First-principles data

When YSbTe in I4/mmm, tetragonal is calculated with r2SCAN+rVV10, the zz component of the Te electric-field-gradient tensor in its principal axis system is -4.87 ×10²¹ V/m² and the Te quadrupolar asymmetry parameter η_Q is 0.00.
We ran hybrid DFT (HSE06) on CsLi₂Cd₂Cl₇ in I4/mmm, tetragonal and found that its theoretical minimum direct band gap is 4.38 eV and its theoretical SOC-corrected band gap is 3.91 eV.